{"compound": "Si5Ge3Sn2", "space_group": "R3m", "system": "external pressure of 4 GPa", "method": "DFT-LDA", "density of states within about 0.2 eV of the Fermi level [states/eV per atom]": 0.082}
{"compound": "Hf2Au3Li", "space_group": "P4mm", "system": "using the Hf2Au3Cu cell parameters", "method": "DFT (PBEsol)", "density of states within about 0.2 eV of the Fermi level [states/eV per atom]": 0.511, "Drude plasma energy (mean over directions) [eV]": 2.873, "Drude plasma energy (in the basal plane) [eV]": 3.233, "Drude plasma energy (along c) [eV]": 1.965, "resistivity times mean free path, ρλ (mean over directions) [10⁻¹⁶ Ω m²]": 25.00, "resistivity times mean free path, ρλ (in the basal plane) [10⁻¹⁶ Ω m²]": 20.57}
{"compound": "rhombohedral barium bismuthate", "method": "DFT-LDA", "density of states within about 0.2 eV of the Fermi level [states/eV per atom]": 0.095}
{"compound": "NbNi6Al", "space_group": "P-6m2", "method": "DFT (r2SCAN)", "density of states within about 0.2 eV of the Fermi level [states/eV per atom]": 0.412}
{"compound": "W5Ru3", "space_group": "P-4m2", "method": "hybrid DFT (HSE06)", "remark": "doubtful", "density of states within about 0.2 eV of the Fermi level [states/eV per atom]": 0.676}
{"compound": "TaVCo6", "space_group": "Cmmm", "method": "BEEF-vdW", "remark": "doubtful", "density of states within about 0.2 eV of the Fermi level [states/eV per atom]": 1.094, "spin polarisation near the Fermi level [%]": -55.83, "largest spin moment on one atom [μB]": 1.124}
{"compound": "ruthenium monoboride", "space_group": "I41md", "method": "DFT (PBEsol)", "density of states within about 0.2 eV of the Fermi level [states/eV per atom]": 0.636, "mean Fermi velocity [10⁵ m/s]": 3.151, "Drude plasma energy (mean over directions) [eV]": 4.680, "Drude plasma energy (in the basal plane) [eV]": 5.065, "Drude plasma energy (along c) [eV]": 3.794, "resistivity times mean free path, ρλ (mean over directions) [10⁻¹⁶ Ω m²]": 9.571}
{"compound": "Ca3Pt4Zn", "space_group": "I4/mmm", "method": "DFT-LDA", "density of states within about 0.2 eV of the Fermi level [states/eV per atom]": 0.326}